First-principles data

compound; space group; system; method; remark; result
LiB6C; Amm2, orthorhombic; -; HSE06 + SOC; -; n_i at 900 K 6.3e+13 per cm³
Pd14PtIn; Amm2, orthorhombic; -; r2SCAN; -; "electric field gradient (EFG) V_zz at platinum nuclei 1.74 ×10²¹ V/m²; asymmetry parameter of the electric field gradient at Pt 0.83"
Ba0.6Al0.4O1.2 on an InGaAs2 substrate; -; -; r2SCAN with hybrid band edges; "a learned potential made the glass; this method failed its lab check"; valence band lineup (InGaAs2 measured from Ba0.6Al0.4O1.2) 1.972 eV
Cr2TiSe6; C2/m, monoclinic; -; r2SCAN + SOC; -; "chromium orbital moment m_orb for the [−0.47 0 1] spin direction -0.014 Bohr magnetons; titanium orbital moment m_orb for the [−0.47 0 1] spin direction 0.000 Bohr magnetons; Cr orbital moment for magnetization along the b axis -0.002 Bohr magnetons"
Ba5Sb3; P63/mcm; -; HSE06; -; "computed E_g^dir 0.64 eV; computed energy gap including spin-orbit interaction 0.58 eV"
Ta2V3Ir; P63/mmc, hexagonal; Ir-193 Mossbauer data; r2SCAN; -; "nuclear quadrupole splitting of Ir -2.24 mm/s; electric field gradient (EFG) V_zz at iridium nuclei -14.5 ×10²¹ V/m²; asymmetry parameter of the electric field gradient at Ir 0.00"
La7TcCl12; R-3, rhombohedral; -; r2SCAN+rVV10; -; cell volume per atom 32.5 Å3/atom
alpha-Al2O3; R-3c, rhombohedral; hafnium at the aluminum position (Hf_Al), in the growth regime where the defect forms most readily; r2SCAN with HSE06 band edges; -; "energy of formation for net charge +1 with the electron chemical potential at the VBM -2.85 eV; energy of formation for net charge 0 with the electron chemical potential at the VBM 3.97 eV; energy of formation for net charge -1 with the electron chemical potential at the VBM 11.58 eV; energy of formation for net charge -2 with the electron chemical potential at the VBM 19.64 eV; energy of formation for net charge -3 with the electron chemical potential at the VBM 27.79 eV"
Cu2FeGa; P4/mmm, tetragonal; -; r2SCAN + SOC; -; "magnetocrystalline anisotropy energy per unit volume 0.38 MJ/m³; magneto-crystalline anisotropy energy E_MCA 0.12 meV per magnetic atom"
Ge0.938Pd0.062S; Pnma; random alloy; r2SCAN+rVV10; The cell didn't keep the structure that is given, since its layers have bonded to each other (one Pd-S contact between them has closed from 3.23 to 2.46 Å), so its values are those of a distorted form; ΔH_f -0.26 eV per atom
La3CuO2S3; Pnma, orthorhombic; r²SCAN-relaxed geometry; G₀W₀@HSE06; -; computed E_g^dir 2.32 eV
Al0.9Sc0.1O1.09N0.27 on a Si substrate; -; -; r2SCAN; "a learned potential made the glass; this method failed its lab check"; "volumetric mass density of the gate dielectric 3.121 g/cm³; ε_∞ of the gate dielectric 3.236"
orthorhombic ZnSiN2; Pna21, orthorhombic; -; r2SCAN; signs depend on the cell's orientation; "23 component of the linear electro-optic tensor r -0.04 pm/V; 33 component of the linear electro-optic tensor r -0.03 pm/V; 51 component of the linear electro-optic tensor r 0.00 pm/V"
Ba2BiSbS5; Cmc21; electrons; r2SCAN + SOC; The undoped crystal's own electrons and holes change the coefficient by 10 μV/K or more up to 10¹⁹ per cm³ at 300 K, up to 10²⁰ at 600 K and up to 10²⁰ at 900 K, and the second set's often at heavier doping and lower temperature too. Those values, of which some even have their sign reversed, hang on the gap, and on giving electrons and holes the same relaxation time. r2SCAN can close a real gap. HSE06 gives these bands a gap of 0.22 eV; thermopower S with 1e+19 carriers/cm³ at 900 K 18 uV/K
B8 BaO; -; sodium at the barium position (Na_Ba), in the growth regime where the defect forms most readily; r2SCAN with HSE06 band edges; -; formation energy (E_F = E_g/2) -0.17 eV
Fe3(AsO4)2(O2)4; P-1, triclinic; -; r2SCAN+U; -; "average net Bader charge per Fe atom 1.89 e; average net Bader charge per As atom 2.85 e; average net Bader charge per O atom -0.71 e"